First-principles data

[binary-encounter-Bethe (BEB) theory on Hartree-Fock orbitals with an ωB97M-V threshold] gaseous Mg(allyl)2, name: bis(allyl)magnesium (remark: not checked against measurements): peak total electron-impact ionization cross section = 18.0 Å², electron energy at the peak of the ionization cross section = 68 eV
[binary-encounter-Bethe (BEB) theory on Hartree-Fock orbitals with an ωB97M-V threshold] gaseous MoCp, name: (cyclopentadienyl)molybdenum (remark: not checked against measurements; Hartree-Fock's electronic state may differ from DFT's): peak total electron-impact ionization cross section = 16.5 Å², electron energy at the peak of the ionization cross section = 68 eV